Simulation summary

Calculations on a missing Ge atom in rutile GeO2 (P42/mnm, No. 136) (charge -1, spin 1/2, about Cs symmetry, nucleus: Ge with 6 O at 1.77 to 1.96 Å, 3.48 Å from the atom with the most spin, mean of 2 alike) with r²SCAN on HSE06 geometries (remark: the state is in doubt) yield a nuclear quadrupole coupling constant C_Q of ⁷³Ge of 44.3 MHz and a spin density integrated over the atom's Voronoi cell of 0.001 electrons.